| Crystal | Functional | Remark | Result |
|---|---|---|---|
| P63/mmc Ti(10-11) on Cmc21 BaMgF4(010) | r²SCAN+rVV10 | this method failed a lab check: work of separation | work of separation 0.818 J/m² |
| LaCuO3 (11-20)/Cu (110), fit 3 | r²SCAN+rVV10 | - | work of separation 2.44 J/m²; shortest distance across 1.89 Å; contact potential 1.61 eV |